We ran binary-encounter-Bethe (BEB) theory on G0W0 levels//ωB97X-D3(BJ) on gaseous W(CO)4(thf) (name: tetracarbonyl(tetrahydrofuran)tungsten) (remark: not checked against measurements) and found that its ionization rate constant K_iz for Maxwellian electrons at T_e = 2 eV is 2e-15 m³/s, its ionization rate constant K_iz for Maxwellian electrons at T_e = 3 eV is 1e-14 m³/s, its ionization rate constant K_iz for Maxwellian electrons at T_e = 5 eV is 4.9e-14 m³/s and its ionization rate constant K_iz for Maxwellian electrons at T_e = 10 eV is 2.2e-13 m³/s. We ran binary-encounter-Bethe (BEB) theory on G0W0 levels//ωB97X-D3(BJ) on gaseous SiCl(NCO) (name: chloro(isocyanato)silicon) (remark: not checked against measurements) and found that its ionization rate constant K_iz for Maxwellian electrons at T_e = 2 eV is 2.4e-16 m³/s, its ionization rate constant K_iz for Maxwellian electrons at T_e = 3 eV is 2.1e-15 m³/s, its ionization rate constant K_iz for Maxwellian electrons at T_e = 5 eV is 1.4e-14 m³/s and its ionization rate constant K_iz for Maxwellian electrons at T_e = 10 eV is 7.4e-14 m³/s. When gaseous PF2 (name: phosphorus difluoride) is calculated with binary-encounter-Bethe (BEB) theory on G0W0 levels//ωB97X-D3(BJ) (remark: not checked against measurements), the ionization rate constant K_iz for Maxwellian electrons at T_e = 2 eV is 1.1e-16 m³/s, the ionization rate constant K_iz for Maxwellian electrons at T_e = 3 eV is 8e-16 m³/s, the ionization rate constant K_iz for Maxwellian electrons at T_e = 5 eV is 5.2e-15 m³/s and the ionization rate constant K_iz for Maxwellian electrons at T_e = 10 eV is 2.9e-14 m³/s. We ran binary-encounter-Bethe (BEB) theory on G0W0 levels//ωB97X-D3(BJ) on gaseous Ir(PF3)3 (name: tris(trifluorophosphine)iridium) (remark: not checked against measurements) and found that its ionization rate constant K_iz for Maxwellian electrons at T_e = 2 eV is 6.3e-16 m³/s, its ionization rate constant K_iz for Maxwellian electrons at T_e = 3 eV is 4.3e-15 m³/s, its ionization rate constant K_iz for Maxwellian electrons at T_e = 5 eV is 2.6e-14 m³/s and its ionization rate constant K_iz for Maxwellian electrons at T_e = 10 eV is 1.4e-13 m³/s.